Simulation summary

At the PBEsol level, S substituting for O in Ca2BiSbO6 (R-3) (16.7% S) shows an average distance from the impurity site to its closest neighbour of 2.597 angstrom and a ΔV/V (per-atom volumes) of 8.296 %.
At the PBEsol level, the (112̄0) surface plane of trigonal KCrS₂ (potassium chromium disulfide) (P3̄m1, No. 164) (5.4 Å thick film) shows a magnetic moment of 0.52 Bohr magnetons per atom.
At the MACE-MPA-0 (machine-learned potential) level, monoclinic Sn₅S₆ (C2/m, No. 12) shows an average volume per atom of 27.2 A^3/atom.
At the PBEsol level, a neutral vacancy on the gold sublattice (next to 8 Au, 1 Fe and 4 Ni) in tetragonal FeNiAu₂ (P4mm, No. 99) (32-atom host supercell) (remark: doubtful) shows a net magnetic moment of the simulation cell (spin only) of 27.46 μB.
According to rev-vdW-DF2+U, a 2D form of monoclinic MnPtSe₄ (C2/m, No. 12) (1L) (remark: not the ground state) has a maximum spin magnetic moment on a single atom of 3.846 μB.
According to rVV10, a boron atom occupying a selenium lattice site (site 3 of 3) in monoclinic HfSe₃ (hafnium triselenide) (P2₁/m, No. 11) (1-in-24 replacement) (remark: doubtful) has a ΔE_sub of 3.80 eV.
According to r²SCAN+rVV10, Li substituting for Zr in cubic BaZrO3 (Pm-3m) (1 in 8) (remark: doubtful: the moment doesn't fit the electron count, so bands are partly filled on this k-mesh) has a net magnetic moment of the simulation cell (spin only) of 2.708 μB and a maximum spin magnetic moment on a single atom of 0.373 μB.
At the PBEsol level, cubic ordered Ni₂Sn₀.₅Si₀.₅O₄ (F4̄3m, No. 216) shows a longitudinal sound velocity vl (polycrystalline) of 6.707 km/s, a vt (polycrystal) of 3.054 km/s and a Debye temperature (elastic) of 473.9 K.
According to PBEsol, orthorhombic ordered Al₀.₂₅In₀.₇₅P₀.₂₅As₀.₂₅Sb₀.₅ (Amm2, No. 38) has an average volume per atom of 29.1 A^3/atom.
According to r2SCAN, the (010) surface plane of orthorhombic Cu₂GeS₂Se (Imm2, No. 44) (11.2 Å thick film) has a CBM depth below vacuum of 4.53 eV.
According to r²SCAN+D4, Cu5Al (P-62m) has a ΔEf of -0.14 eV per atom.
According to r2SCAN, a germanium atom occupying a tin lattice site (site 3 of 3) in orthorhombic Ca₂AgZn₃Sn₄ (C222, No. 21) (1-in-12 replacement) has a ΔE_sub of -0.07 eV.